At the r2SCAN+rVV10 with HSE06 band edges level, orthorhombic MgTi₂O₅(001) on monoclinic V₂O₅(001) shows a valence band offset Ev(film) − Ev(substrate) of 1.96 eV and a conduction band offset Ec(film) − Ec(substrate) of 3.58 eV.
At the r2SCAN+rVV10 with HSE06 band edges level, orthorhombic SrHfO₃(010) on tetragonal Ba₂CaWO₆(001) shows a valence band offset Ev(film) − Ev(substrate) of 0.0924 eV and a conduction band offset Ec(film) − Ec(substrate) of 1.59 eV.
At the r2SCAN+rVV10 with HSE06 band edges level, F-43m ZnTe(100) on I4/mmm Ba3In2O6(001) shows a valence band offset Ev(film) − Ev(substrate) of 1.95 eV and a conduction band offset Ec(film) − Ec(substrate) of 1.86 eV.
At the r2SCAN+rVV10 with HSE06 band edges level, cubic GaAs(100) on tetragonal Ba₂SnO₄(001) shows a valence band offset Ev(film) − Ev(substrate) of 2.90 eV and a conduction band offset Ec(film) − Ec(substrate) of -0.212 eV.